Crystal; Symmetry; System; Theory; Remark; Magnetic moment per atom [Bohr magnetons per atom]
RuCo5; C2/m; (100) surface, 6.1 Å film; r²SCAN; -; 1.7
AgTiGe; -; (10-10)-oriented film, thickness ≈ 12 Å, indices referred to the ordered cell; r²SCAN; -; 0.3
CrZnTe2; R-3m; (11-20) surface, 7.9 Å film; DFT-LDA; not the ground state; 0.9
D03 Fe₃Ni (110) surface; -; thickness t = 6.0 Å; GGA-PBEsol; -; 2.2